Calculated properties

Compound & Symmetry & System & Method & Remark & Surface energy [J/m²] \\
\hline
(100) nickel orthogermanate surface & Fd-3m & - & r²SCAN+U & may be polar & 1.70 \\
(401) VSCl surface & C2/m & - & r²SCAN+D4 & - & 0.22 \\
(010) Y3Ni19B10 surface & C2/m & without spin polarization & r2SCAN & - & 2.12 \\
(310) filled skutterudite SrRu4Sb12 surface & - & - & r2SCAN & - & 0.93 \\
(02-21) Fe12Rh surface & R-3 & - & r2SCAN & - & 2.57 \\
(130) Hf3PdN surface & Cmcm & - & r2SCAN & - & 1.94 \\
(101) C16 Zr2Ni surface & - & without spin polarization & r²SCAN+rVV10 & - & 2.10 \\
Zr2CO & R-3m & (0001) surface & r2SCAN & - & 1.39 \\